r²SCAN+rVV10 run on silver chloride (110) covered by boron phosphate (100) finished: work of separation (WoS) = 0.22 J m-2, shortest distance across the interface = 2.36 Å, interface dipole potential = -0.80 eV
a dielectric-dependent hybrid + spin-orbit coupling run on junction between Sr0.5Pb0.5ZrO3 and lead metastannate, (001) orientation, at the in-plane lattice constant of PbSnO3 (remark: this method failed a lab check: barrier for electrons) finished: barrier height for electrons going from Sr0.5Pb0.5ZrO3 to PbSnO3 = -1.512 eV
r²SCAN+rVV10 run on rubidium hexachlorostannate (111) covered by Zr3Al3C5(0001) (remark: this method failed a lab check: work of separation) finished: work of separation (WoS) = 1.78 J m-2
r²SCAN+rVV10 run on titanium trisulfide (001) covered by cubic germanium telluride (110) finished: work of separation (WoS) = 0.31 J m-2, shortest distance across the interface = 3.37 Å, interface dipole potential = -0.34 eV